Formula	Symmetry	Case	Theory	Result
NaScZn4N4 (sodium scandium zinc nitride)	P2/m	(100)-oriented surface, 11.5 Å thick layer	PBEsol	mean nearest-neighbour distance 2.043 Å; distance between the top and bottom atomic planes of the slab 10.10 Å; separation of the closest pair of atoms 1.940 Å
In2Ga2Se3Te	Pm	freestanding sheet, 1-layer	PBE+D3(BJ)	mean nearest-neighbour distance 2.547 Å; thickness between the outermost atoms 5.338 Å; a-axis lattice constant 3.952 Å; b-axis lattice constant 6.857 Å
In6As3SbP2	P31m	(10-10)-oriented surface, 6.4 Å thick layer	PBEsol	mean nearest-neighbour distance 2.574 Å; distance between the top and bottom atomic planes of the slab 4.845 Å; separation of the closest pair of atoms 2.496 Å
ScAl3O6	P-3m1	(10-10) surface, 10.9 Å film	PBE	mean nearest-neighbour distance 1.879 Å; distance between the top and bottom atomic planes of the slab 10.50 Å; separation of the closest pair of atoms 1.760 Å
V3GeN	Cmcm	(110)-oriented surface, 8.6 Å thick layer	r2SCAN	mean nearest-neighbour distance 2.031 Å; distance between the top and bottom atomic planes of the slab 7.725 Å; separation of the closest pair of atoms 1.844 Å
Ga3Al2P2As3	R3m	(11-20)-oriented surface, 6.0 Å thick layer	PBE	mean nearest-neighbour distance 2.415 Å; distance between the top and bottom atomic planes of the slab 4.588 Å; separation of the closest pair of atoms 2.330 Å
InSb (indium antimonide)	-	(110) surface slab, ca. 12 Å thick, outermost antimony exchanged for nitrogen	PBE	mean nearest-neighbour distance 2.442 Å; thickness between the outermost atoms 5.987 Å; distance from a substituted site to the nearest host atom in the film 2.052 Å
Fe3NiSi2	Amm2	(010) surface, 7.8 Å film	PBEsol	mean nearest-neighbour distance 2.331 Å; distance between the top and bottom atomic planes of the slab 6.158 Å; separation of the closest pair of atoms 2.259 Å